DFT results

When AuCu3ZrLi (R3m) is calculated with r²SCAN (remark: doubtful: the cell and its end members may not have kept one structure), the mixing enthalpy with respect to F-43m LiZrCu4 and F-43m LiZrAu4 is -56.93 meV atom⁻¹.